## Pd3Cu3In2 [Pmmm], Cd substitutional on Pd (CdPd) (site 2 of 3), sublattice concentration 1/12
DFT-PBEsol results
ΔE_sub: 1.49 eV

## YTiF6 (001) [Fm-3m], film thickness 4.1 Å
DFT-HSE06 results
ionization potential: 5.34 eV

## Pb3CdS4 [Imm2], (100) surface, 4.1 Å film
SG4 results
remark: doubtful: it includes the strain energy of another functional's geometry
surface energy σ: 0.20 J/m2

## V4GaPb [P4/mmm]
BLYP results
near-Fermi-level density of states (DOS, window half-width ≈ 0.4 eV): 0.802 states/eV per atom

## Ag4CdHgSn2S4Se4 [P1]
DFT-r2SCAN results
volume per atom: 26.2 Å^3/atom

## hafnium(IV) sulfide, Se substitutional on S (SeS) in a sheet, sublattice concentration 1/24
SCAN results
conduction band minimum below the vacuum level: 5.09 eV

## ZrTiAg, (101) film, about 10 Å thick, with Au for the outermost Ag
DFT-r2SCAN results
net magnetization: 0.15 μ_B/atom

## Ir3Si [I4/mcm], Al substituting for Ir (13-fold site), 1 in 24
DFT-r2SCAN results
near-Fermi-level density of states (DOS, window half-width ≈ 0.4 eV): 0.501 states/eV per atom

## TaW3MoN5 [P3m1], Cl substitutional on N (ClN) (site 1 of 5), sublattice concentration 1/20
DFT-HSE06 results
ΔE_sub: 5.36 eV

## ScHfZr2 [Pnma]
PET-OMAD-S (machine-learned potential) results
bulk modulus B0: 82 GPa

## NbFe4Pt5 (110) [P4/mmm], film thickness 7.7 Å
DFT-r2SCAN results
near-Fermi-level density of states (DOS, window half-width ≈ 0.2 eV): 0.858 states/eV per atom
spin polarisation in the vicinity of the Fermi level: -46.52 %
maximum spin magnetic moment on a single atom: 3.434 μB

## C14 TaCo2 [P63/mmc], Sc substituting for Ta, 1 in 12
DFT-PBEsol results
near-Fermi-level density of states (DOS, window half-width ≈ 0.4 eV): 1.363 states/eV per atom
spin polarisation in the vicinity of the Fermi level: -7.09 %
net spin magnetic moment per cell: 7.245 μB
maximum spin magnetic moment on a single atom: 0.467 μB

## In2Al5GaTeSe3S4 [Cm]
r²SCAN+D3(BJ) results
remark: doubtful
effective mass of electrons: 0.47 m_e

## MgY2ScC [P4/mmm]
DFT-PBEsol results
near-Fermi-level density of states (DOS, window half-width ≈ 0.4 eV): 0.923 states/eV per atom

## alpha-diplatinum silicide, Pb substitutional on Si (PbSi), sublattice concentration 1/8
DFT-r2SCAN results
ΔE_sub: 3.09 eV

## Ag2GaAlO4 [I-4]
MACE-MPA-0 (machine-learned potential) results
remark: doubtful: the cell is unstable against strain in DFT
C44: 18.48 GPa
Hill-averaged Poisson ratio: 0.414
longitudinal sound speed in the polycrystalline material: 4.532 km s⁻¹
polycrystalline shear wave velocity: 1.732 km s⁻¹
Debye temperature from elastic constants: 244.4 K